Q: What does r2SCAN+rVV10 give for the band of the symmetric Ge-Si stretch of Si bonded to two Cl and two Ge (mixed with the symmetric Si-Cl stretch of Cl bonded to Si; motion of the slab's own bonds; one mode per cell) at the reacting site after the step SiCl2(g) → SiCl2* (at the two atoms of one dimer (bare Ge and bare Ge)) on Si(001)-(2×1) slab with the remaining surface sites passivated by hydrogen (lateral cell size 2.4 nm²) (remark: not checked against measurements; this method's intensities are noisy on Si and Ge, and weak ones by twofold or more; the product may have lower forms; less sure, as it couples to atoms that were held)?
A: The out-of-plane IR intensity per cell is 1.9 km/mol.